* a-InGaZnO (In:Ga:Zn = 2:3:1), O atom (bonded to 1 In, 2 Ga and 1 Zn; 3.49 Å from the defect) at interstitial H (charge +1; as a hydroxyl; nearest metals Ga at 2.4 Å, Ga at 2.5 Å, Ga at 2.8 Å, Ga at 2.8 Å and In at 3.2 Å): r2SCAN (remark: such values missed their lab check; a learned potential made the glass; the sign means little, as η is near 1) NQCC C_Q for ¹⁷O -3.71 MHz, asymmetry η$_Q$ of the quadrupole coupling tensor 0.98
* low-density amorphous InGaZnO$_4$ (5.53 g/cm³), O atom (bonded to 1 In, 1 Ga and 2 Zn; 3.28 Å from the defect) at interstitial H (charge -1; as a hydroxyl; nearest metals Zn at 2.5 Å, Zn at 2.5 Å, In at 2.6 Å, Ga at 2.7 Å and Ga at 2.9 Å): r2SCAN (remark: such values missed their lab check; a learned potential made the glass; metals trap two of the electrons, and in HSE06 such forms are almost never as stable as charge +1) NQCC C_Q for ¹⁷O -3.34 MHz, asymmetry η$_Q$ of the quadrupole coupling tensor 0.48
* non-crystalline In-Ga oxide of metal composition In:Ga = 1:2, O atom (bonded to 2 In and 1 Ga; 3.17 Å from the defect) at an O vacancy (charge 0; the missing O was bonded to 1 In and 2 Ga; nearest metals Ga at 1.4 Å, Ga at 2.0 Å, In at 2.1 Å, Ga at 3.4 Å and Ga at 3.4 Å): LAK on r2SCAN geometries (remark: such values missed their lab check; a learned potential made the glass) NQCC C_Q for ¹⁷O 4.86 MHz
* a-InGaZnO (In:Ga:Zn = 1:1:4), O atom (neighbours Zn at 1.89 Å (which has 4 O), Zn at 1.92 Å (4 O), Zn at 1.94 Å (4 O); 2.44 Å from the defect) at interstitial H (charge -1; as H on metal; nearest metals Zn at 1.7 Å, Zn at 1.8 Å, Zn at 2.4 Å, Zn at 2.6 Å and Zn at 2.6 Å): r2SCAN (remark: such values missed their lab check; a learned potential made the glass; usually not the lowest form at this charge) NQCC C_Q for ¹⁷O 4.32 MHz, asymmetry η$_Q$ of the quadrupole coupling tensor 0.33
* amorphous In-Ga oxide (In:Ga = 3:1), O atom (bonded to 2 In and 1 Ga; 2.70 Å from the defect) at an O vacancy (charge +2; the missing O was bonded to 2 In and 1 Ga; nearest metals In at 2.4 Å, In at 2.5 Å, Ga at 3.0 Å, In at 3.2 Å and Ga at 3.4 Å): HSE06 on r2SCAN geometries (remark: such values missed their lab check; a learned potential made the glass) NQCC C_Q for ¹⁷O 6.01 MHz
* non-crystalline In-Zn oxide of metal composition In:Zn = 1:1, O atom (bonded to 1 In and 2 Zn; 2.82 Å from the defect) at an O vacancy holding two H (charge 0; as two H on metals; the missing O was bonded to 2 In and 1 Zn; nearest metals Zn at 1.9 Å, In at 2.0 Å, In at 2.1 Å, In at 3.1 Å and In at 3.4 Å): HSE06 on r2SCAN geometries (remark: such values missed their lab check; a learned potential made the glass; includes a lasting rearrangement of the glass) NQCC C_Q for ¹⁷O 4.17 MHz
* amorphous In-Ga-Zn oxide (In:Ga:Zn = 10:1:1), O atom (bonded to 3 In and 1 Ga; to 2 In and 1 Ga without the defect; 2.83 Å from the defect) at an O vacancy holding one H (charge -1; as H on metal; the missing O was bonded to 2 In and 1 Ga; nearest metals Ga at 2.0 Å, In at 2.7 Å, In at 3.0 Å, In at 3.1 Å and In at 3.4 Å): HSE06 on r2SCAN geometries (remark: such values missed their lab check; a learned potential made the glass; it may ionize in a larger cell; metals trap two of the electrons, and in HSE06 such forms are almost never as stable as charge +1; includes a lasting rearrangement of the glass) NQCC C_Q for ¹⁷O 2.60 MHz
* non-crystalline In-Zn oxide of metal composition In:Zn = 1:3, O atom (bonded to 4 Zn; 3.95 Å from the defect) at interstitial H (charge +1; as a hydroxyl; nearest metals Zn at 2.4 Å, Zn at 2.5 Å, Zn at 2.6 Å, In at 2.7 Å and Zn at 2.8 Å): r2SCAN (remark: such values missed their lab check; a learned potential made the glass; includes a lasting rearrangement of the glass) NQCC C_Q for ¹⁷O -2.80 MHz, asymmetry η$_Q$ of the quadrupole coupling tensor 0.88